Calculated properties

When La2Ni4PdSi3 (P-4m2) is calculated with GGA-PBEsol, the E_form is -0.7 eV atom⁻¹.
We ran r²SCAN on Ga2Al4P3As3 (Cm) and found that its E_form is -0.6 eV atom⁻¹.
When SrMg2Bi2O8 (R-3) is calculated with mBEEF (remark: doubtful: it includes the strain energy of another functional's geometry), the E_form is -1.8 eV atom⁻¹.
We ran PET-OMat-S (machine-learned potential) on MnPd10 (C2/m) and found that its E_form is -0.1 eV atom⁻¹.
We ran PET-MAD-S 1.6 (machine-learned potential) on RhGeS (P21/c) and found that its E_form is -0.6 eV atom⁻¹.
When Fe7Ni2 (P-3m1) is calculated with SOGGA11, the E_form is 0.0 eV atom⁻¹.
We ran r²SCAN+D3(BJ) on ordered ZrS0.5Se1.5 (P-1) and found that its E_form is -1.6 eV atom⁻¹.
We ran PET-OMat-S (machine-learned potential) on Ti3PtS6Se2 (P3m1) (remark: doubtful: it includes the strain energy of another functional's geometry) and found that its E_form is -1.0 eV atom⁻¹.
When MoPdNi2Ge2 (P4mm) is calculated with GGA-PBEsol, the E_form is -0.3 eV atom⁻¹.
We ran GGA-PBEsol on ScAgIn2 (Fm-3m) and found that its E_form is -0.2 eV atom⁻¹.
We ran PET-MAD-S 1.6 (machine-learned potential) on SrPb5Te6 (C2/m) and found that its E_form is -0.8 eV atom⁻¹.
When Pb4ZnSe3Te2 (R-3m) is calculated with r²SCAN, the E_form is -0.5 eV atom⁻¹.
Measurements on CoAs (Pnma) find a formation enthalpy of -56.9 kJ/mol. We ran GGA-PBEsol on CoAs (P63/mmc) and found that its E_form is -0.3 eV atom⁻¹.
We ran r²SCAN on RbAlS2 (Ama2) and found that its E_form is -1.5 eV atom⁻¹.
We ran GGA-PBEsol on Fe7Ge (I4/mmm) and found that its E_form is -0.1 eV atom⁻¹.
When Sn2Hg2SeTe3 (Cmmm) is calculated with GGA-PBEsol, the E_form is -0.2 eV atom⁻¹.